Simulation summary

Crystal & Space group & System & Functional & Remark & Result & measured \\
\hline
Mg5SnS4Te2 & P3m1 & - & DFT-HSE06 & - & volume 27.8 Å³/atom & - \\
BaSnCu2P2 & P-3m1 & - & DFT-PBEsol & - & average DOS within approximately ±0.2 eV of the Fermi level 0.294 states/eV per atom & - \\
Co3Ni4 & C2/m & - & PET-OMat-S (machine-learned potential) & - & Voigt–Reuss–Hill shear modulus 96.26 GPa; E_VRH 246.2 GPa; ν (Hill average) 0.279; longitudinal acoustic velocity (polycrystalline average) 5.892 km/s; vt (polycrystal) 3.262 km/s; Debye temperature from elastic constants 489.6 K & - \\
Sc2CuGa3 & P3m1 & - & DFT-HSE06 & - & average DOS within approximately ±0.2 eV of the Fermi level 0.167 states/eV per atom; Voigt–Reuss–Hill shear modulus 71.18 GPa; E_VRH 169.5 GPa; c11 194.5 GPa; c12 62.03 GPa; c13 40.81 GPa & - \\
chalcopyrite copper thiogallate & I-42d & -3% axial strain along [110] at fixed cross-section & SCAN0 & - & calculated Eg 3.22 eV & unstrained CuGaS2 (chalcopyrite, I-42d): band gap = 2.44 eV \\
PtAlIn & P4/nmm & - & HSE12+SOC & - & average DOS within approximately ±0.2 eV of the Fermi level 0.329 states/eV per atom & - \\
HgCd2S2Te & P3m1 & - & PET-OMAD-S (machine-learned potential) & without LO-TO splitting & top zone-centre optical mode 285 cm^-1 & - \\
HfRu2Cu & P4/mmm & - & DFT-r2SCAN & - & bulk elastic modulus 221 GPa & - \\